Computed values

Calculations on the reaction [C5H7O2]* + Hf(NMe2)4 → NMe2* + [C5H7O2]Hf(NMe2)3* (Hf(NMe2)4 = tetrakis(dimethylamido)hafnium) at a full inhibitor layer of acetylacetone (enol) (bound by Hacac + OH* → C5H7O2* + H2O; 2.8 per nm²) on w-CoO(0001) with a bridging OH density of 5.7 × 10¹⁴ cm⁻² (Co native oxide model) (slab cell with a surface area of 1.40 nm²) with r2SCAN+rVV10 (remark: an unconfirmed saddle; other bonds change too) yield a reacting Hf-O distance at the transition state of 2.62 angstrom, a reacting N-Co distance at the transition state of 2.05 angstrom and a reacting Hf-N distance at the transition state of 2.57 angstrom.

Calculations on the reaction Hf(OtBu)4 → Hf(OtBu)3* + OtBu* (Hf(OtBu)4 = tetrakis(tert-butoxo)hafnium) at a full inhibitor layer of 3-hexyne (bound by hexyne → C6H9* + ½ H2; 3.4 per nm²), less one molecule per cell, on pristine W(110) (slab cell with a surface area of 1.48 nm²) with r2SCAN+rVV10 yield a reacting Hf-O distance at the transition state of 2.91 angstrom and a reacting O-W distance at the transition state of 2.46 angstrom.

With r2SCAN+rVV10, we obtain for the reaction [C2H3O2]* + HfCl4 → Cl* + [C2H3O2]HfCl3 at a full inhibitor layer of acetic acid (bound by AcOH + NH2* → C2H3O2* + NH3; 4.3 per nm²) on a-Si3N4 with an areal density of 4.3 per nm² for NH2 and 4.3 per nm² for NH (slab cell with a surface area of 1.16 nm²) (remark: one patch of a glass that a learned potential made; the slab has a lower form) a reacting Hf-O distance at the transition state of 2.21 angstrom, a reacting Cl-Si distance at the transition state of 2.19 angstrom, a reacting Hf-Cl distance at the transition state of 2.72 angstrom and a reacting O-Si distance at the transition state of 2.42 angstrom.

Calculations on the reaction [C4H7O2]* + HfCp(NMe2)3 → NMe2* + [C4H7O2]Hf(C5H5)(NMe2)2 (HfCp(NMe2)3 = (cyclopentadienyl)tris(dimethylamido)hafnium) at a full inhibitor layer of butanoic acid (bound by nPrCOOH + OH* → C4H7O2* + H2O; 3.4 per nm²), less one molecule per cell, on a-SiO2 with an OH site density of 4.1 sites/nm² (slab cell with a surface area of 1.45 nm²) with r2SCAN+rVV10 (remark: an unconfirmed saddle; one patch of a glass that a learned potential made; the slab has a lower form) yield a reacting Hf-O distance at the transition state of 3.44 angstrom, a reacting N-Si distance at the transition state of 2.59 angstrom, a reacting Hf-N distance at the transition state of 2.19 angstrom and a reacting O-Si distance at the transition state of 1.70 angstrom.

With r2SCAN+rVV10, we obtain for the reaction Hf(OtBu)4 → Hf(OtBu)3* + OtBu* (Hf(OtBu)4 = tetrakis(tert-butoxo)hafnium) at a full inhibitor layer of aniline (bound by aniline → C6H6N* + ½ H2; 1.9 per nm²) on pristine Ru(0001) (slab cell with a surface area of 1.57 nm²) a reacting Hf-O distance at the transition state of 2.99 angstrom and a reacting O-Ru distance at the transition state of 2.24 angstrom.

Calculations on the reaction [C2H3O2]* + HfCl4 → Cl* + [C2H3O2]HfCl3* at a full inhibitor layer of acetic acid (bound by AcOH + OH* → C2H3O2* + H2O; 3.8 per nm²), less one molecule per cell, on disordered RuO2 layer on Ru(0001), with 3.8 OH per nm² (a model of ruthenium's native oxide) (1.57 nm² cell) with r2SCAN+rVV10 (remark: one patch of a glass that a learned potential made; the reference layer relaxed to a lower form) yield a reacting Hf-O distance at the transition state of 2.66 angstrom, a reacting Hf-Cl distance at the transition state of 3.12 angstrom, a reacting Cl-Ru distance at the transition state of 3.47 angstrom and a reacting O-Ru distance at the transition state of 2.20 angstrom.

With r2SCAN+rVV10, we obtain for the reaction [C2H5O]* + HfCl4 → Cl* + [C2H5O]HfCl3 at a full inhibitor layer of ethanol (bound by EtOH + OH* → C2H5O* + H2O; 5.6 per nm²) on Cu2O(100) with 5.6 bridging OH/nm² (model of native copper oxide) (slab cell with a surface area of 1.43 nm²) (remark: an unconfirmed saddle) a reacting Hf-O distance at the transition state of 3.41 angstrom, a reacting Cl-Cu distance at the transition state of 3.45 angstrom, a reacting Hf-Cl distance at the transition state of 2.31 angstrom and a reacting O-Cu distance at the transition state of 1.88 angstrom.

Calculations on the reaction [C5H7O2]* + Hf(NMe2)4 → NMe2* + [C5H7O2]Hf(NMe2)3* (Hf(NMe2)4 = tetrakis(dimethylamido)hafnium) at a full inhibitor layer of acetylacetone (enol) (bound by Hacac → C5H7O2* + ½ H2; 2.7 per nm²) on bare Cu(111) (1.48 nm² cell) with r2SCAN+rVV10 (remark: an unconfirmed saddle) yield a reacting Hf-O distance at the transition state of 2.15 angstrom, a reacting Hf-N distance at the transition state of 3.06 angstrom and a reacting N-Cu distance at the transition state of 2.02 angstrom.

With r2SCAN+rVV10, we obtain for the reaction [C5H7O2]* + Hf(NMe2)4 → NMe2* + [C5H7O2]Hf(NMe2)3* (Hf(NMe2)4 = tetrakis(dimethylamido)hafnium) at a full inhibitor layer of acetylacetone (enol) (bound by Hacac → C5H7O2* + ½ H2; 2.7 per nm²) on pristine Co(0001) (slab cell with a surface area of 1.47 nm²) (remark: an unconfirmed saddle) a reacting Hf-O distance at the transition state of 2.15 angstrom, a reacting Hf-N distance at the transition state of 3.27 angstrom and a reacting N-Co distance at the transition state of 1.96 angstrom.

With r2SCAN+rVV10, we obtain for the reaction HfCl4 → HfCl3* + Cl* at a full inhibitor layer of (dimethylamino)trimethylsilane (bound by SiMe3(NMe2) → SiC4H12N* + CH3*; 0.9 per nm²) on bare amorphous Al2O3 (1.11 nm² cell) (remark: an unconfirmed saddle; one patch of a glass that a learned potential made) a reacting Hf-O distance at the transition state of 2.48 angstrom, a reacting Cl-Al distance at the transition state of 2.72 angstrom, a reacting Hf-Cl distance at the transition state of 2.48 angstrom and a reacting O-Al distance at the transition state of 1.87 angstrom.

With r2SCAN+rVV10, we obtain for the reaction [C5H7O2]* + HfCp2Me2 → Me* + [C5H7O2]Hf(C5H5)2Me* (HfCp2Me2 = bis(cyclopentadienyl)dimethylhafnium) at a full inhibitor layer of acetylacetone (enol) (bound by Hacac + OH* → C5H7O2* + H2O; 3.3 per nm²), less one molecule per cell, on a-HfO2 with an OH site density of 6.7 sites/nm² (slab cell with a surface area of 1.19 nm²) (remark: an unconfirmed saddle; one patch of a glass that a learned potential made) a reacting Hf-O distance at the transition state (shorter of two) of 2.26 angstrom, a longer reacting Hf-O distance at the transition state of 3.93 angstrom, a reacting C-Hf distance at the transition state (shorter of two) of 2.48 angstrom and a longer reacting C-Hf distance at the transition state of 2.60 angstrom.

Calculations on the reaction [C5H7O2]* + HfCl4 → Cl* + [C5H7O2]HfCl3* at a full inhibitor layer of acetylacetone (enol) (bound by Hacac + OH* → C5H7O2* + H2O; 2.0 per nm²) on a-TiO2 with an OH site density of 4.1 sites/nm² (slab cell with a surface area of 1.46 nm²) with r2SCAN+rVV10 (remark: one patch of a glass that a learned potential made) yield a reacting Hf-O distance at the transition state of 2.21 angstrom, a reacting Cl-Ti distance at the transition state of 2.60 angstrom and a reacting Hf-Cl distance at the transition state of 3.25 angstrom.